DFT results

| Compound | Space group | Case | Theory | Volume per atom [Å3/atom] |
|---|---|---|---|---|
| monoclinic Pb2SnSeTe2 | Cm | -2.25% biaxial strain in the (100) plane | r2SCAN | 31.8 |